LaAlO3 (space group I4/mcm), at 2 GPa by PBEsol → enthalpy relative to the Imma structure 0.150 meV/atom